Simulation summary

In the lab, bulk TiB2 (P6/mmm) shows a band gap of 0 eV (a metal, no gap). Calculations on a (11$\bar{2}$0)-oriented AlB2-type titanium diboride surface (9.1 Å slab) with DFT (PBEsol) yield a calculated band gap of 0.00 eV.
Calculations on a (100)-oriented ordered Na$_{0.5}$Li$_{0.5}$C surface (#44) (4.1 Å slab) with HSE06@PBE yield a calculated band gap of 4.85 eV.